DFT results

[HISS+SOC] monoclinic BaO₃Sn₂ (C2/c, no. 15), (110) slab, film 15.0 angstroms in thickness: ionization potential (IP) = 4.9 eV